Computed values

Crystal	Symmetry	System	Method	Remark	Electron work function [eV]
La<sub>6</sub>In<sub>2</sub>Sb(10-10)	P-62m, no. 189	d<sub>slab</sub> = 7.5 Å	LDA	-	3.3
CoPtNi<sub>2</sub>Al<sub>2</sub>(110)	P4mm, no. 99	d<sub>slab</sub> = 4.0 Å	SOGGA	-	4.8
LiVTiSe<sub>4</sub>(010)	Cm, no. 8	d<sub>slab</sub> = 6.9 Å	LDA	-	5.2
MgPt2Si2	C2/m	(010) surface, 13.7 Å film	EV93	-	3.9
LaCuIn(10-10)	P-62m, no. 189	d<sub>slab</sub> = 19.3 Å	r²SCAN+SOC	-	2.8
FeCoPt<sub>4</sub>Ni<sub>4</sub>(110)	P4mm, no. 99	d<sub>slab</sub> = 3.8 Å	PBEsol	-	5.3
W5Si3-type pentavanadium trisilicide(101)	-	d<sub>slab</sub> = 6.3 Å	PBEsol	-	4.2
CaAgGe2	Pnma	(110) surface, 9.2 Å film	PBEsol	-	4.1
Sc<sub>2</sub>Ag<sub>2</sub>C(11-20)	R-3m, no. 166	d<sub>slab</sub> = 9.7 Å	r²SCAN+rVV10	-	3.1
Zr<sub>3</sub>Ir<sub>2</sub>PdAl<sub>3</sub>	-	(10-10) slab, ~12 Å thick, indexed on the ordered crystal's axes, outermost Zr replaced by Ta	HSE06	-	4.6
WRuO<sub>4</sub>(100)	Cmmm, no. 65	d<sub>slab</sub> = 13.5 Å	r2SCAN	-	5.9
MoRuGe<sub>4</sub>(100)	P2<sub>1</sub>/m, no. 11	d<sub>slab</sub> = 12.6 Å	r2SCAN	-	4.7
Mg<sub>2</sub>Ga(10-10)	P-62m, no. 189	d<sub>slab</sub> = 20.1 Å	v2-sregTM	doubtful	3.9
Nb2Ru6B	Fm-3m	(111) surface, 18.2 Å film	r²SCAN+D3(BJ)-ATM	-	5.0
Ti<sub>5</sub>Rh<sub>4</sub>Pt(101)	P4/mmm, no. 123	d<sub>slab</sub> = 8.6 Å	r²SCAN+SOC	-	3.8
SrAuAg(11-20)	P-6m2, no. 187	d<sub>slab</sub> = 11.8 Å	rMS-RPBEl	doubtful	3.1
GaO (gallium(II) oxide)	P4<sub>1</sub>2<sub>1</sub>2, no. 92	(001) surface, d<sub>slab</sub> = 13.5 Å	PBEsol	-	5.3
RuRhZnSn(110)	F-43m, no. 216	d<sub>slab</sub> = 4.4 Å	r2SCAN	-	4.7
Cu<sub>2</sub>AlTeSe<sub>2</sub>(100)	Cmc2<sub>1</sub>, no. 36	d<sub>slab</sub> = 11.8 Å	HSE06	-	5.9
Sc<sub>2</sub>IrPt(110)	P4/mmm, no. 123	d<sub>slab</sub> = 9.1 Å	PBEsol	-	4.0
Li4CuNBr2	Immm	(100) surface, 5.5 Å film	r²SCAN+D4	-	3.5
Co2AsTe2	P63/mmc	sheet, 1 layer	HSE06+D3(BJ)	doubtful	5.0
Sc<sub>2</sub>As(100)	P4/nmm, no. 129	d<sub>slab</sub> = 11.8 Å	PBEsol	-	3.4
MgScGa(001)	Pnma, no. 62	d<sub>slab</sub> = 12.5 Å	PBEsol	-	3.9